DFT results

Formula & Symmetry & Case & Method & Remark & Result \\
\hline
tetragonal RbLi2PTe4 & I-42m & H_i defect & a hydrogen-like model (on r2SCAN+rVV10's band mass) & a hydrogen-like estimate & E$_C$ − E$_D$ of interstitial hydrogen (DD-RSH-CAM) 0.09 eV; distance of the deepest charge transition level from the closer band edge, calculated with DD-RSH-CAM 0.09 eV \\
RbLi2PS4 & I-42m & interstitial H & the study of a defect in DD-RSH-CAM (on r2SCAN+rVV10's structures) & - & E$_C$ − E$_D$ of interstitial hydrogen (DD-RSH-CAM) 1.44 eV; E$_A$ − E$_{VBM}$ of the defect (DD-RSH-CAM) 3.20 eV; distance of the deepest charge transition level from the closer band edge, calculated with DD-RSH-CAM 1.44 eV \\